Simulation summary

formula	symmetry	case	functional	result
NaLi2Mg6Ga3Te12	Pmn21	-	HSE06	calculated Eg 2.67 eV
Mg4NiO6	C2/m	spin polarisation off	HSE06	formation energy from the elements -2.19 eV per atom
Th2C	R-3m	-	r2SCAN+D4	maximum local magnetic moment 0.04 μB; magnetisation μ0M 0.02 T; absolute spin polarisation at the Fermi level 7 %
MgZnBe2Te4	Pc	-	r²SCAN	bulk elastic modulus 50 GPa